Calculations on the Hf2MoSi2(100) surface (P4/mbm) (film thickness 13.2 Å) with optB88-vdW yield a WF of 3.94 eV.

With DFT-PBEsol, we obtain for the PdCu2Sn2(11-20) surface (P-6m2) (film thickness 4.4 Å) a WF of 4.62 eV.